Relaxed structures from a DFT study of interstitial Ag at the Te core of the Frank partial of interstitial type in CdTe (F-43m)

They can include metastable forms and reference structures, such as a clean host or a free molecule. Learned potentials proposed many of the starting structures, and made any amorphous part.

Carriers that the clean core traps (312 Cd and 312 Te atoms, charge -1, net moment 1 μB), relaxed in r2SCAN:
624
Lattice="24.1519 -24.6526 0.0031 23.9229 24.6526 -0.1369 0 0 18.5481" pbc="T T T"
Cd 41.65 2.275 -0.106
Te 33.54 3.316 -0.064
Cd 35.855 5.043 -0.06
Te 19.856 7.138 -0.052
Te 28.044 7.088 -0.084
Cd 22.578 8.01 -0.068
Cd 30.719 8.106 -0.107
Te 22.671 10.864 -0.09
Cd 25.364 11.792 -0.104
Cd 17.401 12.182 -0.068
Te 27.927 -15.613 -0.027
Cd 30.62 -14.763 -0.017
Te 14.689 -12.54 -0.001
Te 30.626 -11.942 -0.027
Te 22.634 -11.826 -0.028
Cd 17.25 -11.261 -0.014
Cd 33.395 -11.335 -0.036
Cd 25.304 -10.849 -0.03
Te 33.352 -8.481 -0.031
Te 17.357 -8.415 -0.013
Cd 12.054 -8.164 0.017
Te 25.336 -8.008 -0.03
Cd 36.133 -7.946 -0.015
Cd 19.93 -7.163 -0.025
Cd 28.04 -7.108 -0.028
Te 12.218 -5.34 0.041
Cd 6.771 -5.099 0.013
Te 36.08 -5.065 0.024
Te 19.958 -4.303 -0.023
Te 28.098 -4.257 -0.026
Cd 30.838 -3.425 -0.018
Cd 22.631 -3.304 -0.027
Te 6.721 -2.28 0.005
Te 30.853 -0.539 0.01
Te 22.61 -0.447 -0.032
Cd 17.043 0.324 -0.024
Cd 33.58 0.352 -0.014
Cd 25.328 0.461 -0.022
Te 17.002 3.329 0.027
Te 25.303 3.314 -0.046
Cd 28.025 4.231 -0.05
Cd 19.726 4.253 -0.027
Te 11.85 8.535 0.03
Cd 14.686 8.761 -0.012
Te 14.624 11.639 -0.035
Cd 11.818 5.772 0.349
Cd 37.737 1.982 1.085
Cd 40.498 -1.374 2.008
Te 43.119 -2.34 2.111
Cd 13.645 -1.018 2.105
Te 8.124 1.572 2.078
Cd 45.497 2.393 2.127
Cd 24.128 23.226 2.143
Te 40.238 -5.801 2.183
Cd 42.991 -5.147 2.167
Te 16.002 -4.685 2.236
Cd 8.062 -1.226 2.235
Te 40.348 1.41 2.207
Cd 5.419 2.397 2.202
Cd 32.131 4.278 2.249
Te 37.397 4.516 2.239
Cd 39.96 5.76 2.152
Te 23.965 7.079 2.245
Te 32.102 7.18 2.211
Cd 26.667 8.016 2.234
Cd 34.56 8.676 2.158
Te 26.73 10.867 2.212
Te 34.688 11.521 2.178
Cd 21.364 11.862 2.232
Cd 29.396 11.89 2.198
Te 21.407 14.701 2.202
Te 29.457 14.743 2.184
Cd 24.098 15.601 2.193
Cd 16.083 16.035 2.218
Cd 32.044 15.955 2.183
Te 24.102 18.434 2.166
Cd 26.755 19.416 2.17
Te 24.204 -23.257 2.265
Te 21.392 -19.444 2.292
Cd 24.018 -18.423 2.287
Te 16.011 -16.076 2.309
Te 31.927 -15.743 2.285
Te 23.964 -15.596 2.29
Cd 18.608 -14.909 2.296
Cd 26.624 -14.634 2.288
Te 34.682 -12.324 2.307
Te 18.655 -12.076 2.298
Cd 13.293 -11.77 2.321
Te 26.632 -11.803 2.291
Cd 21.265 -10.927 2.291
Cd 29.337 -10.935 2.294
Te 37.425 -9.039 2.297
Te 13.436 -8.935 2.343
Te 21.308 -8.08 2.291
Te 29.36 -8.097 2.292
Cd 15.943 -7.539 2.276
Cd 32.111 -7.361 2.289
Cd 23.977 -7.08 2.291
Te 8.226 -5.87 2.303
Te 32.136 -4.491 2.3
Te 24.022 -4.23 2.286
Cd 18.551 -3.39 2.296
Cd 26.728 -3.315 2.294
Te 2.841 -2.402 2.312
Te 34.883 -0.881 2.35
Te 18.498 -0.508 2.297
Te 26.742 -0.46 2.295
Cd 29.468 0.436 2.325
Cd 21.195 0.477 2.283
Te 21.159 3.339 2.288
Te 29.432 3.301 2.271
Te 12.839 4.065 2.276
Cd 23.893 4.226 2.276
Cd 15.615 4.571 2.292
Te 5.059 5.21 2.272
Cd 7.712 6.096 2.299
Te 15.824 7.5 2.296
Cd 18.573 8.209 2.273
Te 18.637 11.074 2.25
Cd 13.342 12.744 2.288
Cd 10.804 -4.608 2.367
Cd 34.919 -3.821 2.36
Cd 10.541 9.506 2.367
Te 10.866 -1.777 2.472
Cd 37.067 0.025 3.991
Te 39.048 -2.044 4.334
Cd 44.39 -1.416 4.44
Cd 25.505 -22.237 4.537
Cd 38.91 -4.831 4.501
Te 3.996 1.444 4.472
Te 44.289 1.392 4.456
Te 41.389 5.074 4.48
Cd 11.851 5.486 4.514
Te 35.96 7.907 4.477
Cd 30.72 8.104 4.53
Cd 38.492 9.262 4.491
Te 22.687 10.869 4.545
Te 30.763 10.976 4.517
Cd 25.377 11.8 4.53
Cd 33.298 12.314 4.501
Te 25.429 14.644 4.508
Te 17.371 15.009 4.538
Cd 28.091 15.642 4.501
Cd 20.116 15.709 4.519
Te 20.129 18.529 4.487
Te 28.102 18.48 4.478
Cd 22.812 19.417 4.487
Te 22.865 22.245 4.461
Te 25.305 -19.411 4.597
Cd 20.078 -18.525 4.616
Cd 27.947 -18.442 4.595
Te 20.007 -15.713 4.617
Te 27.929 -15.618 4.598
Cd 30.624 -14.774 4.597
Cd 22.637 -14.655 4.611
Te 14.697 -12.55 4.631
Te 30.628 -11.948 4.609
Te 22.632 -11.822 4.613
Cd 33.39 -11.309 4.635
Cd 17.248 -11.245 4.606
Cd 25.303 -10.849 4.611
Te 9.506 -9.501 4.641
Te 33.353 -8.463 4.615
Te 17.341 -8.399 4.589
Te 25.337 -8.008 4.611
Cd 36.136 -7.94 4.621
Cd 19.926 -7.175 4.608
Cd 28.042 -7.107 4.613
Cd 6.793 -5.073 4.594
Te 19.967 -4.315 4.596
Te 28.096 -4.256 4.615
Cd 14.687 -3.915 4.628
Cd 30.838 -3.428 4.619
Cd 22.635 -3.304 4.601
Te 6.832 -2.249 4.569
Cd 4.157 -1.372 4.6
Te 22.62 -0.449 4.593
Cd 17.079 0.423 4.619
Cd 33.577 0.354 4.63
Cd 25.336 0.462 4.609
Cd 41.636 2.275 4.56
Cd 9.039 2.369 4.634
Te 25.308 3.315 4.595
Te 33.54 3.318 4.573
Te 16.972 3.375 4.598
Cd 28.029 4.232 4.589
Cd 19.711 4.262 4.599
Cd 35.85 5.053 4.577
Te 9.014 5.179 4.597
Te 19.88 7.147 4.583
Te 28.045 7.089 4.554
Cd 22.597 8.014 4.565
Te 11.834 8.356 4.602
Cd 14.643 8.738 4.621
Te 14.601 11.619 4.603
Cd 17.377 12.172 4.564
Cd 12.039 -8.149 4.664
Te 12.158 -5.324 4.73
Te 36.083 -5.059 4.663
Te 14.575 -1.066 4.686
Te 30.85 -0.54 4.651
Cd 11.488 -1.045 5.101
Te 11.736 1.765 5.213
Cd 37.717 1.99 5.668
Cd 40.485 -1.374 6.653
Te 40.231 -5.804 6.82
Cd 42.982 -5.147 6.807
Te 43.106 -2.34 6.757
Te 7.627 1.403 6.831
Cd 45.565 2.385 6.754
Cd 39.949 5.765 6.791
Cd 34.559 8.67 6.801
Te 34.687 11.513 6.82
Cd 29.39 11.879 6.836
Te 21.425 14.726 6.837
Te 29.438 14.729 6.824
Cd 24.117 15.616 6.827
Cd 32.018 15.939 6.818
Te 24.127 18.447 6.801
Cd 26.785 19.428 6.798
Cd 24.156 23.245 6.76
Te 24.285 -23.235 6.884
Te 21.399 -19.453 6.927
Te 29.215 -19.394 6.919
Cd 24.02 -18.426 6.913
Te 31.921 -15.729 6.919
Te 23.973 -15.599 6.924
Cd 18.599 -14.896 6.93
Cd 26.637 -14.644 6.922
Te 34.687 -12.392 6.927
Te 18.642 -12.062 6.931
Te 26.635 -11.81 6.926
Cd 21.257 -10.926 6.931
Cd 29.338 -10.941 6.928
Te 37.418 -9.044 6.934
Te 21.3 -8.078 6.93
Te 29.364 -8.1 6.929
Cd 15.97 -7.615 6.935
Cd 32.113 -7.35 6.937
Cd 23.97 -7.076 6.927
Te 8.135 -5.895 6.943
Te 16.093 -4.768 6.916
Te 32.143 -4.481 6.94
Te 24.011 -4.226 6.926
Cd 18.595 -3.375 6.915
Cd 26.719 -3.314 6.932
Te 2.873 -2.388 6.904
Te 18.542 -0.501 6.911
Te 26.733 -0.459 6.936
Cd 21.223 0.484 6.91
Te 40.306 1.407 6.853
Cd 5.039 2.448 6.88
Te 21.154 3.345 6.916
Te 29.432 3.3 6.911
Cd 23.887 4.229 6.91
Cd 32.131 4.276 6.888
Te 37.392 4.506 6.872
Cd 7.751 6.117 6.917
Te 23.966 7.082 6.888
Te 32.1 7.178 6.85
Te 15.905 7.568 6.919
Cd 26.667 8.014 6.873
Cd 18.637 8.276 6.902
Cd 10.561 9.405 6.918
Te 26.725 10.863 6.851
Te 18.668 11.128 6.882
Cd 21.397 11.891 6.863
Cd 13.333 12.741 6.923
Cd 16.076 16.031 6.855
Te 16.005 -16.07 6.951
Cd 13.296 -11.79 6.951
Te 13.442 -8.958 6.968
Cd 10.67 -4.595 7.039
Cd 34.927 -3.807 6.998
Cd 8.078 -1.388 6.956
Te 34.907 -0.866 6.986
Cd 29.46 0.434 6.963
Cd 15.827 4.589 6.962
Te 13.019 4.816 7.024
Te 10.727 -1.869 7.587
Te 11.91 1.856 7.97
Cd 37.068 0.036 8.673
Te 14.569 -0.962 8.815
Cd 9.27 2.425 8.843
Te 39.041 -2.05 8.98
Cd 38.908 -4.838 9.144
Cd 44.411 -1.417 9.071
Te 44.307 1.393 9.068
Te 41.393 5.074 9.11
Te 35.963 7.901 9.118
Cd 38.487 9.27 9.136
Cd 33.296 12.318 9.138
Cd 28.08 15.63 9.145
Te 20.139 18.538 9.121
Te 28.076 18.466 9.13
Cd 22.824 19.426 9.115
Te 22.892 22.254 9.081
Te 25.291 -19.401 9.239
Cd 20.081 -18.522 9.245
Cd 27.935 -18.435 9.236
Te 20.005 -15.709 9.245
Te 27.933 -15.613 9.245
Cd 30.632 -14.772 9.244
Cd 22.639 -14.66 9.241
Te 30.63 -11.949 9.247
Te 22.633 -11.826 9.245
Cd 33.401 -11.345 9.245
Cd 25.303 -10.85 9.243
Te 33.354 -8.488 9.247
Te 25.335 -8.009 9.243
Cd 19.927 -7.163 9.25
Cd 28.039 -7.109 9.245
Te 28.096 -4.257 9.248
Cd 14.675 -3.794 9.16
Cd 22.629 -3.303 9.248
Te 22.609 -0.446 9.243
Cd 17.051 0.335 9.24
Te 3.916 1.43 9.241
Cd 41.654 2.276 9.168
Te 25.302 3.315 9.231
Te 33.54 3.316 9.212
Cd 28.024 4.231 9.226
Cd 19.722 4.261 9.239
Cd 35.855 5.042 9.216
Te 9.057 5.203 9.219
Te 19.881 7.147 9.22
Te 28.043 7.088 9.194
Cd 22.596 8.014 9.21
Cd 30.718 8.103 9.169
Cd 14.679 8.762 9.219
Te 22.682 10.869 9.186
Te 30.763 10.976 9.156
Te 14.627 11.647 9.236
Cd 25.372 11.795 9.172
Cd 17.402 12.193 9.203
Te 25.419 14.637 9.15
Te 17.383 15.027 9.176
Cd 20.129 15.719 9.156
Cd 25.443 -22.225 9.252
Te 14.686 -12.542 9.281
Cd 17.249 -11.265 9.26
Te 9.508 -9.499 9.269
Te 17.355 -8.419 9.261
Cd 12.059 -8.18 9.297
Cd 36.132 -7.945 9.259
Te 12.222 -5.363 9.305
Cd 6.768 -5.105 9.282
Te 36.08 -5.064 9.299
Te 19.957 -4.303 9.251
Cd 30.837 -3.426 9.256
Te 6.709 -2.291 9.271
Cd 4.057 -1.387 9.261
Te 30.851 -0.54 9.285
Cd 33.578 0.352 9.261
Cd 25.327 0.462 9.253
Te 17.006 3.34 9.27
Te 11.846 8.539 9.302
Cd 11.852 5.743 9.434
Cd 37.74 1.981 10.365
Cd 40.499 -1.374 11.283
Cd 13.657 -1.035 11.346
Te 8.04 1.554 11.315
Cd 42.99 -5.147 11.443
Te 43.12 -2.34 11.386
Cd 45.495 2.393 11.407
Cd 39.962 5.76 11.428
Cd 34.559 8.677 11.435
Te 24.103 18.435 11.442
Cd 26.757 19.416 11.447
Cd 24.126 23.228 11.422
Te 29.208 -19.434 11.546
Te 40.238 -5.803 11.46
Te 16.01 -4.702 11.52
Cd 8.044 -1.236 11.501
Te 40.353 1.411 11.482
Cd 5.354 2.404 11.463
Te 29.431 3.301 11.547
Te 12.846 4.121 11.486
Cd 32.13 4.278 11.525
Te 37.399 4.516 11.514
Cd 15.627 4.578 11.518
Cd 7.719 6.089 11.518
Te 23.965 7.079 11.531
Te 32.102 7.18 11.488
Te 15.83 7.507 11.544
Cd 26.667 8.017 11.513
Cd 18.577 8.214 11.529
Te 26.731 10.867 11.491
Te 18.638 11.078 11.52
Te 34.687 11.522 11.458
Cd 21.366 11.864 11.502
Cd 29.396 11.892 11.474
Te 21.407 14.703 11.477
Te 29.459 14.745 11.46
Cd 24.098 15.602 11.467
Cd 16.08 16.033 11.495
Cd 32.046 15.96 11.453
Te 24.203 -23.255 11.553
Te 21.391 -19.444 11.566
Cd 24.017 -18.423 11.561
Te 16.012 -16.076 11.585
Te 31.926 -15.749 11.56
Te 23.964 -15.596 11.563
Cd 18.608 -14.908 11.571
Cd 26.625 -14.635 11.557
Te 34.683 -12.346 11.591
Te 18.654 -12.075 11.575
Cd 13.291 -11.769 11.604
Te 26.632 -11.804 11.563
Cd 21.264 -10.928 11.565
Cd 29.337 -10.937 11.562
Te 37.423 -9.043 11.572
Te 13.431 -8.933 11.634
Te 21.306 -8.08 11.564
Te 29.359 -8.098 11.564
Cd 15.944 -7.555 11.556
Cd 32.112 -7.364 11.562
Cd 23.976 -7.08 11.564
Te 8.228 -5.865 11.574
Cd 10.807 -4.595 11.612
Te 32.135 -4.494 11.574
Te 24.021 -4.23 11.561
Cd 34.918 -3.824 11.634
Cd 18.552 -3.391 11.571
Cd 26.727 -3.315 11.568
Te 2.838 -2.402 11.591
Te 34.881 -0.884 11.623
Te 18.499 -0.507 11.57
Te 26.741 -0.46 11.57
Cd 29.466 0.437 11.6
Cd 21.195 0.478 11.558
Te 21.154 3.339 11.559
Cd 23.89 4.226 11.552
Cd 10.544 9.475 11.636
Cd 13.339 12.74 11.552
Te 10.864 -1.758 11.718
Cd 37.065 0.024 13.262
Te 39.046 -2.045 13.608
Cd 44.39 -1.418 13.717
Te 44.292 1.391 13.738
Cd 11.783 5.478 13.692
Te 22.864 22.241 13.739
Cd 25.509 -22.24 13.826
Cd 38.909 -4.832 13.776
Te 6.832 -2.251 13.849
Te 4.001 1.441 13.77
Cd 41.64 2.273 13.837
Cd 8.967 2.369 13.825
Te 33.541 3.318 13.847
Te 41.391 5.072 13.755
Te 28.045 7.089 13.832
Te 35.962 7.908 13.752
Cd 22.579 8.009 13.844
Cd 30.72 8.108 13.806
Cd 14.644 8.732 13.849
Cd 38.493 9.263 13.768
Te 22.676 10.864 13.821
Te 30.763 10.981 13.793
Cd 25.368 11.797 13.806
Cd 17.372 12.159 13.835
Cd 33.296 12.325 13.778
Te 25.426 14.641 13.783
Te 17.366 14.995 13.814
Cd 28.09 15.64 13.776
Cd 20.111 15.701 13.794
Te 20.126 18.522 13.762
Te 28.107 18.479 13.756
Cd 22.81 19.412 13.763
Te 25.305 -19.413 13.872
Cd 20.08 -18.526 13.892
Cd 27.945 -18.441 13.864
Te 20.008 -15.713 13.891
Te 27.923 -15.618 13.873
Cd 30.614 -14.768 13.857
Cd 22.638 -14.656 13.884
Te 14.7 -12.549 13.91
Te 30.626 -11.945 13.881
Te 22.632 -11.823 13.886
Cd 33.39 -11.313 13.907
Cd 17.25 -11.244 13.885
Cd 25.303 -10.849 13.883
Te 9.503 -9.488 13.918
Te 33.352 -8.467 13.89
Te 17.342 -8.397 13.875
Cd 12.029 -8.119 13.944
Te 25.337 -8.008 13.884
Cd 36.135 -7.944 13.896
Cd 19.928 -7.176 13.884
Cd 28.041 -7.108 13.885
Cd 6.8 -5.078 13.871
Te 36.082 -5.062 13.938
Te 19.967 -4.316 13.872
Te 28.096 -4.256 13.888
Cd 14.683 -3.93 13.898
Cd 30.838 -3.428 13.891
Cd 22.636 -3.305 13.876
Cd 4.152 -1.377 13.878
Te 14.576 -1.075 13.939
Te 30.85 -0.54 13.924
Te 22.619 -0.449 13.87
Cd 17.091 0.418 13.893
Cd 33.576 0.353 13.903
Cd 25.335 0.461 13.885
Te 25.306 3.314 13.87
Te 16.956 3.369 13.857
Cd 28.027 4.232 13.864
Cd 19.708 4.253 13.87
Cd 35.851 5.054 13.852
Te 8.972 5.175 13.869
Te 19.855 7.138 13.856
Te 11.836 8.324 13.901
Te 14.593 11.605 13.873
Te 12.133 -5.287 14.009
Te 11.716 1.782 14.217
Cd 11.541 -1.076 14.341
Cd 37.717 1.99 14.937
Cd 40.484 -1.376 15.926
Te 43.103 -2.345 16.031
Cd 45.573 2.384 16.034
Cd 24.156 23.242 16.037
Te 40.227 -5.81 16.094
Cd 42.979 -5.152 16.081
Te 7.685 1.402 16.1
Te 40.303 1.405 16.126
Te 37.393 4.505 16.145
Cd 39.95 5.763 16.065
Te 32.103 7.18 16.124
Cd 26.661 8.016 16.147
Cd 34.561 8.675 16.075
Te 26.724 10.866 16.126
Te 34.689 11.519 16.092
Cd 21.362 11.858 16.137
Cd 29.391 11.889 16.11
Te 21.409 14.698 16.111
Te 29.448 14.742 16.098
Cd 24.101 15.6 16.1
Cd 16.074 16.025 16.129
Cd 32.027 15.969 16.095
Te 24.123 18.434 16.075
Cd 26.781 19.42 16.073
Te 24.293 -23.238 16.173
Te 21.403 -19.454 16.202
Te 29.209 -19.398 16.196
Cd 24.024 -18.427 16.19
Te 16.008 -16.073 16.224
Te 31.906 -15.707 16.193
Te 23.971 -15.6 16.199
Cd 18.601 -14.897 16.204
Cd 26.633 -14.642 16.197
Te 34.687 -12.4 16.202
Te 18.645 -12.063 16.207
Cd 13.295 -11.777 16.223
Te 26.633 -11.809 16.2
Cd 21.26 -10.926 16.205
Cd 29.334 -10.939 16.2
Te 37.416 -9.054 16.208
Te 13.439 -8.942 16.239
Te 21.303 -8.078 16.204
Te 29.363 -8.099 16.202
Cd 15.968 -7.6 16.216
Cd 32.111 -7.347 16.207
Cd 23.973 -7.077 16.201
Te 8.162 -5.856 16.224
Te 16.081 -4.75 16.203
Te 32.142 -4.48 16.212
Te 24.013 -4.227 16.201
Cd 18.595 -3.38 16.19
Cd 26.721 -3.315 16.206
Te 2.873 -2.394 16.183
Cd 8.079 -1.41 16.23
Te 18.533 -0.503 16.192
Te 26.735 -0.46 16.21
Cd 29.461 0.434 16.237
Cd 21.219 0.479 16.187
Cd 5.078 2.443 16.163
Te 21.146 3.341 16.19
Te 29.433 3.3 16.184
Cd 23.883 4.227 16.184
Cd 32.132 4.277 16.161
Cd 7.723 6.15 16.18
Te 23.957 7.08 16.163
Te 15.807 7.497 16.193
Cd 18.576 8.211 16.175
Cd 10.544 9.402 16.198
Te 18.63 11.071 16.157
Cd 13.333 12.732 16.198
Cd 10.694 -4.526 16.344
Cd 34.926 -3.808 16.271
Te 34.907 -0.867 16.258
Cd 15.883 4.539 16.251
Te 12.963 4.735 16.387
Te 10.757 -1.76 16.858
Te 12.016 2.149 16.931
Cd 37.068 0.037 17.942
Te 14.529 -0.91 18.106
Cd 9.216 2.516 18.125
Te 39.039 -2.051 18.253
Cd 44.41 -1.419 18.343
Te 44.303 1.39 18.34
Cd 38.907 -4.838 18.416
Cd 14.659 -3.751 18.437
Te 41.394 5.073 18.384
Te 35.965 7.901 18.389
Cd 38.489 9.272 18.407
Te 30.764 10.979 18.427
Cd 33.296 12.324 18.41
Te 25.417 14.635 18.423
Te 17.38 15.015 18.448
Cd 28.079 15.63 18.417
Cd 20.126 15.711 18.429
Te 20.136 18.531 18.393
Te 28.081 18.467 18.404
Cd 22.82 19.42 18.387
Te 22.889 22.248 18.354
Cd 25.476 -22.228 18.53
Te 25.297 -19.404 18.515
Cd 20.083 -18.523 18.518
Cd 27.938 -18.434 18.52
Te 20.006 -15.711 18.52
Cd 22.638 -14.66 18.517
Te 9.507 -9.491 18.543
Cd 4.061 -1.385 18.534
Te 3.958 1.434 18.527
Te 9.047 5.262 18.498
